Task: estimate the optB88-vdW//rev-vdW-DF2 result for the loss of one N atom from adsorbed MoN(CO) to the Mo(110) surface, leaving Mo(CO)* and N* (remark: the same calculation in rev-vdW-DF2 missed its lab check).
Answer: activation barrier from the adsorbed reactant 0.64 eV

Q: What does r2SCAN+rVV10//rev-vdW-DF2 give for decomposition of adsorbed CCHCH2CCCHCHC to adsorbed CCHCH2CC and adsorbed CHCHC on the Ru(0001) surface (remark: the same calculation in rev-vdW-DF2 missed its lab check)?
A: The activation barrier from the adsorbed reactant is 1.15 eV.